Simulation summary

elementary step OSiO* → SiO* + O* at the Al/Sc-terminated (111) surface of Al3Sc by rev-vdW-DF2 -> r(O···Si) of the scissile bond in the transition structure 2.37 Å, abs(ν_imag) at the TS, rigid slab 124 cm⁻¹, Q_ads^TS (Bader, net) -2.62 e, zero-point energy contribution to the forward activation barrier 0.00 eV
amorphous HfO2 with 6.7 OH per nm², reaction O-H* + HfCp2Cl2 → O-Hf(C5H5)Cl2* + CpH (HfCp2Cl2 = dichlorobis(cyclopentadienyl)hafnium), 1.19 nm² cell, gas at 10 Pa by transition-state theory on rev-vdW-DF2//r2SCAN+rVV10 (remark: this method missed its lab check on sticking probabilities; one patch of a glass that a learned potential made; with estimated vibrations) -> log10 of the site-normalized net reaction rate in s⁻¹ at 150 °C, with competing channels neglected 1.7, log10 of the site-normalized net reaction rate in s⁻¹ at 250 °C, with competing channels neglected 1.0, log10 of the site-normalized net reaction rate in s⁻¹ at 350 °C, with competing channels neglected 0.5, log10 of the site-normalized net reaction rate in s⁻¹ at 450 °C, with competing channels neglected 0.2
TiN(100) (clean surface), reaction Ru(C6H6)(chd) → Ru(chd)* + C6H6* (Ru(C6H6)(chd) = (benzene)(1,3-cyclohexadiene)ruthenium) at a full inhibitor layer of bis(dimethylamino)dimethylsilane (bound by SiMe2(NMe2)2 → SiC4H12N* + C2H6N*; 1.1 per nm²), 1.78 nm² supercell, gas pressure 10 Pa by transition-state theory on r2SCAN+rVV10 (remark: not checked against measurements; an unconfirmed saddle; its electronic state is in doubt; with estimated vibrations) -> Arrhenius activation energy at 250 °C, relative to the adsorbed state 1.70 eV, log10 A (s⁻¹), reaction from the adsorbed state, 250 °C 13.0, log10 of the first-order rate constant for reaction of the adsorbed species, in s⁻¹, at 250 °C -3.3, log10 kr (reverse reaction, kr in s⁻¹) at 250 °C -1.2, log10 of the gross forward rate per site in s⁻¹ at 250 °C, not corrected for the reverse reaction -11.0
isolated Pd atom adsorbed on the clean α-Al2O3(0001) surface, prior to any reaction with the substrate by DFT-PBEsol (remark: the same calculation in r2SCAN+rVV10 missed its lab check) -> adsorption energy relative to the isolated gas-phase atom (positive = exothermic) 1.70 eV
elementary step CH3CCH* → CH2CCH* + H* at the Al/Ir-terminated (110) surface of IrAl by optB88-vdW//rev-vdW-DF2 (remark: not checked against measurements) -> ΔEr (each adsorbed species calculated separately) 0.13 eV
monoclinic ZrO2(-111) hydroxylated to 4.5 bridged OH groups/nm², C atom (bonded to 3 H and N; one of 2 alike) of intact adsorbed SiMe3(NMe2), θ = 0.75 nm⁻² by PBEsol ΔSCF on r2SCAN+rVV10 geometries (remark: its lab check passed, but had no case like this; a bond of the surface opens) -> C 1s binding energy (referenced to the vacuum level of the adsorbate-free surface, calibrated to one measured line) 289.99 eV
non-crystalline SiO2, one HF molecule by transition-state theory on r2SCAN+rVV10 (remark: not checked against measurements; a learned potential made the glass; uncertain by an order of magnitude or more; a real film may be far more permeable; in some cells a lower path may be missing, or one of the path's saddles is unconfirmed, so the barrier may be too low) -> common logarithm of the infinite-dilution permeability in mol m⁻¹ s⁻¹ Pa⁻¹ at T = 200 °C (median of 5 supercells) -15.2, common logarithm of the infinite-dilution permeability in mol m⁻¹ s⁻¹ Pa⁻¹ at T = 400 °C (median of 5 supercells) -15.1, common logarithm of the infinite-dilution permeability in mol m⁻¹ s⁻¹ Pa⁻¹ at T = 900 °C (median of 5 supercells) -14.9
amorphous mixed oxide of indium, gallium and zinc in the atomic proportions 3:1:1, In atom (bonded to 6 O; 4.00 Å from the defect) at an O vacancy holding two H (charge 0; as two H on metals; the missing O was bonded to 2 In and 2 Zn; nearest metals Zn at 1.9 Å, In at 2.2 Å, Zn at 2.5 Å, In at 2.5 Å and Zn at 3.0 Å) by LAK on r2SCAN geometries (remark: such values missed their lab check, which had only other elements; a learned potential made the glass) -> ¹¹⁵In C_Q 142 MHz
gas-phase dissociative electron attachment e⁻ + SiEtF3 → SiEtF2⁻ + F by ωB97M-V//ωB97X-D3(BJ) (remark: not checked against measurements) -> thermochemical threshold at 0 K 5.33 eV
HBr adsorbed on the fluorinated wurtzite ZnO(10-10) surface with a surface F density of 11.9 nm⁻², intact molecule, surface coverage 0.75 nm^-2 by r2SCAN+rVV10 (remark: not checked against measurements; the surface is metastable, as it has a lower form; at best metastable, as a reacted form is lower in r2SCAN+rVV10) -> binding energy to the surface (negative if bound) -0.46 eV
Er-doped rutile TiO2 with 2 Er replacing Ti and 1 O vacancy per 16 formula units, minimum-energy configuration among those examined, no residual stress, sp. gr. P1, rutile parent-cell axes (a ≤ b) by DFT (LDA) (remark: not checked against measurements; the rutile cell can't hold a distortion that may lower it; the cell is polar, so this may be a frozen ferroelectric's response; undoped rutile TiO2 comes out much too soft; includes local shifts around the defects) -> ionic polarization calculated from formal charges 9.7 μC/cm2
the second intermediate in the aqueous cleavage of the W-O bond of WO2(OH)-OWO2OH (a cluster model of WO3) by HF2⁻ with NH4⁺, 3 further explicit waters, etchant at 1 mol/L, its parts already together, a path on which the metal first binds the new group; at this point: with the bond whole and a new group other than water on the metal by ωB97M-V/SMD//B3LYP-D4 -> WBI of the W–O bond to the leaving group 0.69, IAO charge on the central W atom 2.13 e, leaving O atom charge (IAO) -0.84 e
tungsten hemicarbide (W2C) [P-31m], Ti hopping between interstitial positions by optB86b-vdW on r2SCAN geometries (remark: not checked against measurements) -> 3D migration barrier 1.36 eV, highest saddle-point energy along the Ti diffusion path relative to bulk Ti 5.27 eV
reaction Cu(hfac)(cod)* + H* → Cu(cod)* + Hhfac* on Cu(111), Hhfac: hexafluoroacetylacetone (enol), cod: 1,5-cyclooctadiene, hfac: hexafluoroacetylacetonate by harmonic transition-state theory on rev-vdW-DF2 (remark: this method missed its lab check on barriers; a lower minimum than the products' lies just after the saddle; DFT didn't follow the whole path) -> 300 °C reverse rate constant per site at unit coverages, log10(k/s⁻¹) 9.3
Ru(acac)2(CO)2 adsorbed on Ru(0001) precovered with 3.8 NH per nm², 1.59 nm² cell, acac: acetylacetonate by rev-vdW-DF2 -> net Bader charge of the adsorbate -1.44 e, work function change upon adsorption, ΔΦ -0.56 eV, highest harmonic wavenumber of the adsorbate 3112 cm⁻¹
dissociation of SiH2N(C(CH3)(NCH(CH3)2))(CH(CH3)2)* into SiHN(C(CH3)(NCH(CH3)2))(CH(CH3)2)* and H* on the Co(0001) surface by r2SCAN+rVV10//rev-vdW-DF2 (remark: not checked against measurements; its magnetic state may differ from rev-vdW-DF2's) -> ΔEr (each adsorbed species calculated separately) -0.15 eV